First-principles data

| formula | symmetry | system | theory | remark | result |
|---|---|---|---|---|---|
| Pb₅S₄Se₂Sn | P3̄m1, #164 | biaxial ε∥ = +1.2%, (112̄0) plane | SevenNet-l3i5 (machine-learned potential) | without LO-TO splitting | top zone-centre optical mode 232 cm-1 |
| STeZn₂ | P4̄m2, #115 | - | DFT-HSE06 | - | computed direct band gap 1.873 eV |
| Nb₂Si₂Ti | P4/mbm, #127 | - | DFT-r2SCAN | - | lattice constant a 6.667 Å; c lattice constant 3.494 Å; calculated density 6.198 g cm⁻³; mean nearest-neighbour (NN) spacing 2.514 Å; mean bond length at the Ti site for 4-fold coordination 2.626 Å |
| AuCa₂Pd | P4/mmm, #123 | - | HSE12s | - | mean density of states in a window of roughly ±0.2 eV centred on EF 0.279 states/eV per atom; Fermi-surface average of vF 9.925 10⁵ m/s |